Simulation summary

* Hf2TiSiO8 (I-4m2): DFT (PBEsol) direction-averaged hole mass m_h (harmonic mean) 5.411 m_e
* ordered Mg2Sn0.5Si0.5O4 (P3m1): revPBE direction-averaged hole mass m_h (harmonic mean) 3.354 m_e
* tetragonal zircon BiVO4 (I41/amd), +2.4% uniaxial strain along [110]: DFT-LDA direction-averaged hole mass m_h (harmonic mean) 0.755 m_e, ΔE vs. the undeformed cell 0.669 meV/atom, σ_uniaxial (tensile > 0) 0.667 GPa
* ordered Mg0.5Zn0.5Se (P-4m2), +1% biaxial strain in the (100) plane, other dimensions held: DFT (PBE) direction-averaged hole mass m_h (harmonic mean) 0.350 m_e, ΔE vs. the undeformed cell 1.700 meV/atom, mean in-plane normal stress in the tension-positive convention 1.145 GPa
* Sn2PbSiO8 (I-4m2): DFT (PBEsol) (remark: doubtful: the gap is so narrow that the bands may be inverted) direction-averaged hole mass m_h (harmonic mean) 4.572 m_e
* ordered Mg0.5Zn0.5S0.5Se0.5 (P3m1): DFT-LDA direction-averaged hole mass m_h (harmonic mean) 0.385 m_e
* GaAl5P6 (P3m1): DFT-LDA direction-averaged hole mass m_h (harmonic mean) 0.328 m_e
* Al3BN4 (P-43m), +2.4% biaxial strain in the (001) plane: DFT (PBEsol) direction-averaged hole mass m_h (harmonic mean) 0.791 m_e, ΔE vs. the undeformed cell 10.83 meV/atom, mean in-plane normal stress in the tension-positive convention 7.675 GPa
* TiSiO4 (P2): PBEsol+U (remark: doubtful) direction-averaged hole mass m_h (harmonic mean) 1.964 m_e
* Ba2ZrSnO6 (Fm-3m), on the lattice of Ba2TiSnO6: WC direction-averaged hole mass m_h (harmonic mean) 1.132 m_e
* Sr2ZrPbO6 (Pmm2): DFT (PBEsol) direction-averaged hole mass m_h (harmonic mean) 1.359 m_e
* Mg2ZnO3 (P-3m1): WC direction-averaged hole mass m_h (harmonic mean) 1.105 m_e
* ordered Ge0.5Si0.5O2 (P21/c), +0.75% uniaxial strain along [001]: DFT (PBEsol) direction-averaged hole mass m_h (harmonic mean) 1.280 m_e, ΔE vs. the undeformed cell 0.431 meV/atom, σ_uniaxial (tensile > 0) 2.371 GPa
* BaAl2ZrO6 (R32): r2SCAN meta-GGA direction-averaged hole mass m_h (harmonic mean) 1.052 m_e
* BiScO3 (P3m1): LAK direction-averaged hole mass m_h (harmonic mean) 0.547 m_e
* ordered Na0.5Li0.5MgF3 (Amm2), at 5 GPa: DFT (PBEsol) direction-averaged hole mass m_h (harmonic mean) 2.187 m_e